First-principles data

the first intermediate in the aqueous cleavage of the Si-O bond of Si(CH2SiH3)(OH)2-OSiH3 (a cluster model of a low-k film or a silane's monolayer) by HF, 3 further explicit waters, etchant at 1 mol/L, associative path; at this point: adduct; ωB97M-V/SMD//B3LYP-D4; WBI(Si–O_leaving): 0.56; charge of the central Si in Knizia's intrinsic atomic orbital scheme: 1.80 e; intrinsic atomic orbital (IAO) charge of the departing oxygen: -1.05 e; Wiberg bond order (WBO) of the new silicon–fluorine bond: 0.42
adsorbate-free Ru(0001), O atom (bonded to C, and to Ru of the surface; one of 2 alike) of intact adsorbed CoCp(CO)2, coverage 0.99 × 10¹⁴ cm⁻²; PBEsol ΔSCF on r2SCAN+rVV10 geometries (remark: its lab check passed, but had no case like this; at best metastable, as a reacted form is lower); O 1s binding energy (referenced to the Fermi level, calibrated to one measured line): 530.89 eV
Al(MeCp)I2 adsorbed on Al/Sc-terminated Al3Sc(111); detailed balance with unit sticking on optB88-vdW//rev-vdW-DF2 (remark: the same calculation in rev-vdW-DF2 missed its lab check on binding energies); log10(k_d/s⁻¹) for desorption at 200 °C: -9.4; log10(k_d/s⁻¹) for desorption at 300 °C: -4.7; log10(k_d/s⁻¹) for desorption at 400 °C: -1.5
corundum (alumina), interstitial Ag; DD-RSH-CAM (remark: a lower state may be missing; the guest may have taken a host atom's site; the carriers may be the host's own; a charge may not be stable; a further charge may be stable; this method missed its lab check); most positive thermodynamically stable charge state: 4 e
the aqueous conversion of [Zr(C2H3O2)(OH)(H2O)6]²⁺ (dodecahedral, singlet, ligand bound by 1 carboxyl O) to [Zr(C2H3O2)(OH)(H2O)4]²⁺ (pentagonal bipyramidal, singlet, ligand bound by 2 carboxyl O), balanced by liquid water; ligand, in any protonation state: acetate; LC-ωPBE-D3(BJ)/SMD//B3LYP-D4 with no outer waters (remark: not checked against measurements); ΔG⦵ at 25 °C: -28.8 kJ mol⁻¹
Cl-passivated Si(001)-(2×1) with −1.5% biaxial in-plane strain, reaction H(g) + Cl* → HCl(g) (abstraction by a radical) at a surface Si atom, surface supercell of 2.29 nm²; transition-state theory on RPBE//r2SCAN+rVV10 (remark: r2SCAN+rVV10 missed its lab check on barriers); base-10 logarithm of the per-site rate (s⁻¹, per free site) of barrier crossing from the gas at 1 Torr and 400 °C: 3.9; base-10 logarithm of the per-site rate (s⁻¹, per free site) of barrier crossing from the gas at 1 Torr and 600 °C: 4.4; base-10 logarithm of the per-site rate (s⁻¹, per free site) of barrier crossing from the gas at 1 Torr and 800 °C: 4.7; base-10 logarithm of the per-site rate (s⁻¹, per free site) of barrier crossing from the gas at 1 Torr and 1000 °C: 4.9
4H-silicon carbide in P6_3mc, B-on-Si substitution, 4H polytype, charge -1, C3v symmetry, local vibrational mode: the 3rd highest of 3, mostly of atoms other than the defect's B, in a phonon gap; RPBE at r2SCAN's lattice (remark: its lab check passed, but had no case like this); harm. freq.: 683 1/cm
rock-salt titanium carbide, O-on-C substitution; RPBE (remark: not checked against measurements); Ω_rel: -0.3 Å^3; slope of the defect formation energy versus biaxial strain in the (001) plane (tensile positive): 8 meV/%; strain derivative of the defect formation energy under uniaxial tension along [100]: 3 meV/%